potassium chromium disulfide (space group R3m) by r2SCAN-L -> highest spin magnetic moment among all atomic sites 2.966 Bohr magnetons [experiment: KCrS2 (R-3m): ordered moment 3.04 μB (for Cr, powder neutron diffraction)]
1T-vanadium(II) bromide, nanosheet, 2 layers by DFT-LDA (remark: not the ground state) -> highest spin magnetic moment among all atomic sites 2.529 Bohr magnetons